First-principles data

According to LDA, ScAgSe2 (P-3m1) has a computed smallest direct gap of 0.806 eV.
According to rVV10, SO2 (No. 4) has a computed smallest direct gap of 2.796 eV.
At the r2SCANh+SOC level, CsRbCaCl4 (No. 107) ((001) plane strained biaxially by +2.4%) shows a computed smallest direct gap of 6.337 eV.
According to HSE06, Ga6PAs5 (P-4m2) (on the lattice of Al6PAs5) has a computed smallest direct gap of 1.534 eV.
According to DD-RSH-CAM, SO3 (No. 14) ([001]–[010] shear strain: +4.5%) has a computed smallest direct gap of 11.00 eV.
At the GW (G0W0@r2SCAN) level, K2YBiS4 (No. 10) (uniaxially strained by +0.75% along [100]) shows a computed smallest direct gap of 3.402 eV.
Experimentally, unstrained Ga2O3 (β, C2/m) has a smallest direct gap of 4.9 eV (ARPES). At the PBE0 level, beta-Ga2O3 (C2/m) (-1.6% uniaxial strain along [100]) shows a computed smallest direct gap of 4.878 eV.
At the HISS level, SrPbTe2 (No. 166) shows a computed smallest direct gap of 2.339 eV.